Q: What does GGA-PBEsol give for Ge1 Pb1 S1 Se1 in R3m?
A: The B$_0$ is 50 GPa.

Q: What does PBE+D3 give for a 2D sheet of Ga1 Te1 (uniaxially strained by -0.75% along a shortest lattice vector)?
A: The calculated E$_g$ (direct) is 2.091 eV.